Computed values

* tetragonal Cs₂ZnF₅ [P4/mmm, no. 123], -1% biaxial strain in the (001) plane: MACE-MPA-0 (machine-learned potential) (remark: without LO-TO splitting) highest zone-center phonon frequency 450 cm⁻¹
* In2GaAlSb3As [P1]: DFT (PBEsol) volume 29.9 Å³ per atom
* MoZn3 [Pmm2]: DFT (PBEsol) (remark: without LO-TO splitting) highest zone-center phonon frequency 261 cm⁻¹
* defect chalcopyrite Al<sub>2</sub>HgTe<sub>4</sub>: DFT-LDA volume 30.5 Å³ per atom
* rhombohedral AlZn<sub>3</sub>ScO<sub>6</sub> [#160]: r2SCAN meta-GGA lowest optical phonon at the zone centre (negative if imaginary) 62.21 cm⁻¹, mean electronic relative permittivity 3.820, long-wavelength refractive index (mean over directions) 1.954, birefringence (extraordinary less ordinary index) -0.038
* tetragonal Ni<sub>2</sub>PtRhGe<sub>2</sub> [#99]: HSE12s density of states within about 0.2 eV of the Fermi level 0.316 states/eV per atom
* Ti5Rh3 [P4/mmm]: PET-OMat-S (machine-learned potential) elastic constant C44 73.90 GPa, Poisson's ratio (Hill average) 0.351, longitudinal speed of sound in a polycrystal 5.543 km/s, transverse speed of sound in a polycrystal 2.654 km/s, elastic Debye temperature 357.5 K
* cubic Hf₄Ir₄BiSb₃ [P4̄3m, No. 215]: r2SCANh energy of mixing from HfIrSb and HfIrBi in the F-43m structure 1.933 meV/atom
* CsBrF2 [Pnnm], +1.5% biaxial strain in the (010) plane, other dimensions held: r2SCAN meta-GGA (remark: without LO-TO splitting) highest zone-center phonon frequency 448 cm⁻¹
* rhombohedral GaY<sub>2</sub>C [#166]: DFT (PBEsol) bulk modulus 70 GPa
* Zr2CrMn2Fe [C2/m]: DFT (PBEsol) (remark: doubtful) formation energy -0.21 eV per atom
* RhIn2 [Fm-3m]: r2SCAN-L mean Fermi velocity 8.314 10⁵ m/s, energy relative to the I4/mcm structure 11.17 meV/atom